{"compound": "Ti3InN4", "space_group": "Pm-3m", "method": "DFT (LDA)", "mean density of states in a window of roughly ±0.2 eV centred on E_F [states/eV per atom]": 0.450, "polycrystalline Young's modulus (Hill) [GPa]": 383.6, "elastic tensor component C11 [GPa]": 488.9, "elastic tensor component C12 [GPa]": 171.2, "elastic tensor component C44 [GPa]": 146.2}
{"compound": "TaSnTiS6", "space_group": "P3m1", "method": "DFT (LDA)", "mean density of states in a window of roughly ±0.2 eV centred on E_F [states/eV per atom]": 0.283}
{"compound": "RuNiGe2", "space_group": "P4/mmm", "system": "on the lattice of RuNiSi2", "method": "DFT (r2SCAN)", "mean density of states in a window of roughly ±0.2 eV centred on E_F [states/eV per atom]": 0.349, "Fermi-surface average of v_F [10⁵ m/s]": 5.380}
{"compound": "TiW", "space_group": "Cmmm", "system": "+3.6% uniaxial strain along [001]", "method": "PBEsol+SOC", "mean density of states in a window of roughly ±0.2 eV centred on E_F [states/eV per atom]": 1.481, "Fermi-surface average of v_F [10⁵ m/s]": 3.664}
{"compound": "MoNbSe2Te2", "space_group": "P-6m2", "system": "biaxially strained by +1% in the (0001) plane", "method": "rev-vdW-DF2", "mean density of states in a window of roughly ±0.2 eV centred on E_F [states/eV per atom]": 0.575, "strain energy per atom [meV/atom]": 2.105, "average of the two in-plane principal stresses (tension taken as positive) [GPa]": 1.594}
{"compound": "Sn2Cu3Au3", "space_group": "P-6m2", "system": "biaxially strained by -1% in the (0001) plane", "method": "revPBE+SOC", "mean density of states in a window of roughly ±0.2 eV centred on E_F [states/eV per atom]": 0.273}
{"compound": "TiCu", "space_group": "P3m1", "method": "DFT (PBEsol)", "mean density of states in a window of roughly ±0.2 eV centred on E_F [states/eV per atom]": 0.938}
{"compound": "AlNiLa2O6", "space_group": "P4/mmm", "method": "DFT (PBEsol)", "remark": "doubtful", "mean density of states in a window of roughly ±0.2 eV centred on E_F [states/eV per atom]": 0.099, "DOS spin polarization near E_F [%]": 0.50, "maximum local spin moment [μ_B]": 0.157}
{"compound": "molybdenum mononitride", "space_group": "I4/mmm", "method": "DFT (PBE)", "mean density of states in a window of roughly ±0.2 eV centred on E_F [states/eV per atom]": 0.476, "Fermi-surface average of v_F [10⁵ m/s]": 4.632}
{"compound": "PdTi2TaSi4", "space_group": "Pmmm", "system": "P = 5 GPa", "method": "DFT (PBEsol)", "mean density of states in a window of roughly ±0.2 eV centred on E_F [states/eV per atom]": 0.677}
{"compound": "ordered NiGe0.25Si0.75", "space_group": "R3", "system": "+3.6% shear, axes [11-20] and [0001]", "method": "DFT (PBE)", "mean density of states in a window of roughly ±0.2 eV centred on E_F [states/eV per atom]": 0.352}
{"compound": "ordered Ti0.5Zr0.5Ge", "space_group": "Cmmm", "system": "P = 5 GPa", "method": "DFT (LDA)", "mean density of states in a window of roughly ±0.2 eV centred on E_F [states/eV per atom]": 0.496, "Fermi-surface average of v_F [10⁵ m/s]": 3.476}